Computed values

crystal & space group & method & remark & mixing energy relative to Fe$_{8}$Ir and Fe$_{8}$Au in the I4/mmm structure [meV/atom] \\
\hline
Fe16IrAu & C2/m & HSE06 hybrid DFT & doubtful: it includes the strain energy of another functional's geometry & 9.845 \\